DFT results

## rhombohedral ZnPtF6(01-12)/cubic Si(110) stack
r2SCAN+rVV10 results
work of separation W_sep: 3.11 J/m²
shortest film–substrate distance: 1.59 Å
interface dipole (ID): 1.74 eV

## junction between Ge and Si1−xGex (x = 0.8125), strained to Si0.3125Ge0.6875 (001)
HSE06+SOC results
CBO (Si0.1875Ge0.8125 − Ge): 0.00885 eV
VBO (Ge − Si0.1875Ge0.8125): 0.194 eV
calculated band gap of Ge: 0.699 eV
calculated band gap of Si0.1875Ge0.8125: 0.903 eV

## face-centered cubic Pt(111)/cubic TmAu(111) stack
r2SCAN+rVV10 results
work of separation W_sep: 4.61 J/m²
shortest film–substrate distance: 2.59 Å
contact potential difference Φ(Pt) − Φ(TmAu): 3.04 eV

## rhombohedral Cs2HfTe3O12 (space group R-3m, #166), (11-20) slab
r2SCAN meta-GGA results
surface formation energy: 1.11 J/m²

## Mg0.3125Zn0.6875O/Cd0.125Zn0.875O on In0.3125Al0.6875N(0001)
HSE06+SOC results
remark: this method failed a lab check: barrier for holes
VBO (Mg0.3125Zn0.6875O − Cd0.125Zn0.875O): -0.316 eV

## rhombohedral MgAl2Se4(0001) on cubic Ge(100), coincidence cell 2
r2SCAN+rVV10 with HSE06 band edges results
VBO (MgAl2Se4 − Ge): -1.30 eV
CBO (MgAl2Se4 − Ge): -0.0131 eV

## cubic HfRu(100)/wurtzite-stannite Cu2CdSiSe4(010) stack
r2SCAN+rVV10 results
shortest film–substrate distance: 2.68 Å
interface dipole (ID): -0.288 eV

## Mo3Nb on ZrO2
r2SCAN meta-GGA results
remark: a learned potential made the glass; this method failed a lab check: effective work function on HfO₂
eWF: 3.96 eV

## SnSe2/HfSe3 bilayer
r2SCAN+rVV10 with HSE06 band edges results
remark: this method failed a lab check: barrier for holes
VBO (HfSe3 − SnSe2): 0.760 eV

## monoclinic SrBi2O4(100)/cubic CsPbBr3(100) stack, coincidence cell 2
r2SCAN+rVV10 results
work of separation W_sep: 0.314 J/m²
shortest film–substrate distance: 2.47 Å
interface dipole (ID): -0.893 eV

## TiN(001)/Li3PO4(110) (lithiophosphate structure)
r2SCAN+rVV10 results
film–substrate separation: 2.02 Å

## P-3m1 Er2O2Se(0001) on P63mc ZnO(0001)A
r2SCAN+rVV10 with HSE06 band edges results
remark: 4f levels left out
VBO (Er2O2Se − ZnO): 1.51 eV
CBO (Er2O2Se − ZnO): 1.97 eV